Computed values

Compound	Space group	Case	Method	Remark	ΔEf [eV/atom]	lab value
TiN	-	-	LDA	-	-2.5	formation enthalpy = -336 kJ/mol (NaCl type, 298 K)
V5B2Si T2 phase	-	-	PBEsol	-	-0.7	-
Mn2OF5	No. 7	-	PBE+U	-	-2.4	-
Ta2LiNaO6	No. 225	-	PBE	-	-2.7	-
PbAl2SrO6	No. 155	-	PBEsol	-	-2.4	-
Cr2MoSi6	No. 21	-	LDA	doubtful: it includes the strain energy of another functional's geometry	-0.5	-
Hg2PBr	No. 156	-	PET-OMAD-S (machine-learned potential)	-	0.0	-
InBN2	No. 38	-	rVV10	-	0.2	-
Cd3STe2	No. 156	-	PBEsol	-	-0.4	-
In3Lu	No. 221	-	vdW-DF-cx	-	-0.4	-
Cd4Hg2Se5Te	No. 156	-	WC	doubtful: it includes the strain energy of another functional's geometry	-0.4	-
SnCd3Se2Te2	Pm	-	SevenNet-0 (machine-learned potential)	doubtful: it includes the strain energy of another functional's geometry	-0.4	-
NaIF2	No. 166	-	PBE+D3(BJ)	-	-1.7	-
TiSiC2	No. 156	-	PET-MAD-S 1.6 (machine-learned potential)	-	-0.3	-
WHfN2	No. 123	-	PBEsol	-	-0.9	-
W2Cr2V2Si5	No. 72	-	PBE	-	-0.3	-
TaBaPO2	No. 123	-	PBEsol	-	-2.0	-
KSb2	No. 12	-	TPSS	doubtful: it includes the strain energy of another functional's geometry	-0.3	-
NbScBa2S6	No. 225	-	MACE-MPA-0 (machine-learned potential)	-	-1.6	-
Al2NP	No. 187	-	rev-vdW-DF2	-	0.1	-
TlCsBr3	No. 221	-	PBE+D3(BJ)	-	-1.3	-
ZrPCl	No. 156	-	PET-OMAD-S+D3(BJ) (machine-learned potential)	-	-1.2	-
ZnMgAs2O7	No. 12	C2-type order, 67% pairs of dissimilar atoms	SevenNet-0+D3(BJ) (machine-learned potential)	-	-1.6	-
ZnNa6S4	No. 186	-	PET-OMAD-S (machine-learned potential)	-	-1.1	-
2H-SiC	-	initialized in the wurtzite phase	rev-vdW-DF2	-	-0.3	SiC (cubic, beta, F-43m): formation enthalpy = -65.3 kJ/mol (298.15 K)
Sc2AlN3	No. 12	C2/m-type order, 50% pairs of dissimilar atoms	r²SCAN	-	-1.8	-
PbHfSr2O6	No. 25	-	LDA	doubtful: it includes the strain energy of another functional's geometry	-2.8	-
TiIrCo2Si4	Pm	-	PBEsol	-	-0.5	-
BiAlO4	No. 113	-	SevenNet-0 (machine-learned potential)	-	-1.6	-
PdSe	No. 216	-	PBEsol	-	-0.1	-
WS3	No. 14	-	revPBE	doubtful: it includes the strain energy of another functional's geometry	-0.2	-
GaV2O4	No. 227	-	LDA	-	-2.3	-